| formula | case | method | remark | lg θeq for molecular adsorption at 250 °C, with no reactions considered |
|---|---|---|---|---|
| clean TiN(100) | Mo(CO)6 adsorbed on a full inhibitor layer of 1-octanethiol (bound by OctSH → C8H17S* + ½ H2; 5.6 per nm²), less one molecule per cell,, supercell area 1.78 nm², p_gas = 10 Pa | transition-state theory on r²SCAN+rVV10 | not checked against measurements; its electronic state is in doubt; the reference layer relaxed to a lower form; with estimated vibrations | -9.1 |